First-principles data

| compound | space group | system | theory | result | expt. |
|---|---|---|---|---|---|
| CuMnSb | No. 119 | neutral Mn on the Sb site, simulation box of 24 atoms | DFT (LDA) | DOS within ~0.4 eV of EF 0.428 states/eV per atom; degree of spin polarisation around EF -15.03 %; total magnetic moment per cell 4.525 μB; maximum local spin moment 4.234 μB | - |
| ZnSiN2(11-20) surface | No. 156 | film thickness 6.2 Å | DFT-PBE | ionization energy 5.39 eV | - |
| Cu3Pt | Pm-3m | - | DFT-PBE | atomic volume 13.0 Å^3/atom | - |
| Na2AlGaSi4O12 | C2 | - | PBEsol+D3(BJ) | mh* (harmonic average over directions) 5.214 m0 | - |
| Zn2SSe | R3m | (11-20) surface, 7.8 Å film | HSE06@PBE | calculated band-gap energy 3.27 eV | - |
| WMoS2Se2 | No. 156 | neutral Se on the W site (next to 6 S), simulation box of 36 atoms | PBE+D3(BJ) | average outward displacement of the defect's nearest neighbors 0.119 Å; greatest distance moved by any host atom 0.170 Å | - |
| MgZnO2 | No. 166 | - | HSE06@PBE | calculated band-gap energy 4.17 eV | Mg0.5Zn0.5O (alloy): band gap 4.5 eV (film, metastable solid solution) |
| MnP | - | (001) thin film, around 9 angstroms thick, outermost phosphorus swapped out for arsenic | DFT (LDA) | calculated band-gap energy 0.00 eV | - |